Q: What does LDA give for Al₂Si₂O₇ [Fd3̄m]?
A: The hole mass (harmonic mean over directions) is 1.400 m_e.

Task: estimate the rev-vdW-DF2 result for PtTe2 [P63mc].
Answer: formation energy -0.35 eV per atom
In the lab, PtTe2 (P-3m1) shows a formation enthalpy of -14 kcal/mol (298 K).

Q: What does r2SCAN+rVV10+SOC give for Si5H10N2Te2 [C2/c] (at 6 GPa)?
A: The mean electron effective mass is 0.87 electron masses.

Task: estimate the HSE06 result for RbKH₂S₂O₆ [P1] (+3% [001] uniaxial strain).
Answer: lattice constant a 4.994 Å, lattice constant b 5.842 Å, lattice constant c 6.910 Å, density 2.600 g/cm³, mean distance to the nearest neighbour 1.547 Å and shortest distance from S to its first shell of neighbours 1.478 Å

Task: estimate the HSE06 result for NbGe₇C₈ [P3m1].
Answer: calculated band gap 0.00 eV

Q: What does HSE06+D3(BJ) give for FeI₄ [I4̄2m] (remark: doubtful: it relaxed to a cell whose proportions differ from the given one's by over 8%)?
A: The density of states within about 0.2 eV of the Fermi level is 0.444 states/eV per atom, the spin polarisation near the Fermi level is 84.72 % and the largest spin moment on one atom is 3.826 μB.

Q: What does PBEsol+D3(BJ) give for AuGaCl4 [P-1] (on the lattice of HgGaCl4)?
A: The calculated band gap is 2.08 eV.

Q: What does SCAN0 give for HfS₃ [P2₁/m] (+3% [100] uniaxial strain)?
A: The calculated band gap is 2.79 eV.
Experimentally, unstrained HfS3 (ZrSe3 type, P21/m) has an optical gap of 2.8 eV (optical absorption).

Task: estimate the MACE-MPA-0 (machine-learned potential) result for NaCa₄Ta₃O₁₂ [Im3̄m].
Answer: bulk modulus 135 GPa

Q: What does HSE06 give for MgAuP [P6₃/mmc] (remark: doubtful: it includes the strain energy of another functional's geometry)?
A: The formation energy is -0.29 eV per atom.

Q: What does MACE-MPA-0 (machine-learned potential) give for TiCoCu [P4/nmm] (remark: without LO-TO splitting)?
A: The highest zone-center phonon frequency is 254 cm⁻¹.

Task: estimate the r2SCAN result for Cd₄Hg₂S₅Se [P3m1].
Answer: calculated smallest direct gap 0.319 eV